First-principles data

Task: estimate the r2SCAN meta-GGA result for interstitial H (charge 0; as a hydroxyl; nearest metals Ga at 2.2 Å, Ga at 2.6 Å, Ga at 2.7 Å, Ga at 2.7 Å and Ga at 2.7 Å) in amorphous Ga2O3 (a-Ga2O3) (remark: not checked against measurements; a learned potential made the glass; this form is never the stable one in HSE06).
Answer: rms width of the whole ESR spectrum from In, Ga and H hyperfine coupling 130.1 mT, standard deviation of the complete electron paramagnetic resonance line shape from hyperfine coupling to all indium, gallium and hydrogen nuclei but the single largest contributor 4.6 mT and spin participation number divided by the number of atoms in the cell (N ≈ 180) 0.020

Q: What does HSE06 ΔSCF on r2SCAN geometries give for a random atom in amorphous 2:1:1 indium-gallium-zinc oxide (defect-free) (remark: not checked against measurements; a learned potential made the glass)?
A: The In 3d core-level shift (CLS) averaged over 14 sites and referenced to the mean In binding energy in the defect-free film is 0.01 eV, the XPS binding-energy shift of In 3d from the indium average in the defect-free film (lowest value among 14 sites) is -0.38 eV, the In 3d binding energy minus its mean over In atoms in the defect-free film, highest of 14 sites is 0.75 eV, the 1σ spread of the In 3d core-level binding-energy shift over 14 sites is 0.29 eV, the In 3d BE shift vs. the defect-free film's In mean (average of the 6 sites with 5 O as bonded neighbors) is 0.12 eV and the In 3d BE shift vs. the defect-free film's In mean (average of the 8 sites with 6 O as bonded neighbors) is -0.08 eV.

Q: What does r2SCAN+rVV10 give for one neon atom on suspended defect-free monolayer 1H-MoS2 (at the top of the permeation barrier)?
A: The frozen-sheet ν̃_harm of the highest guest mode is 517 1/cm, the 2nd highest harmonic normal-mode frequency of the guest with all host atoms fixed is 509 1/cm and the real wavenumber along the path with the sheet held still is 222 cm-1.

Task: estimate the PBE0-D3(BJ) result for the gas-phase reaction BiH2(SH) → BiH2 + SH (remark: not checked against measurements).
Answer: bond dissociation enthalpy, ΔH_298 228.6 kJ/mol and entropy of reaction, ΔS_rxn (T = 298 K, P = 1 bar) 134 J/(mol K)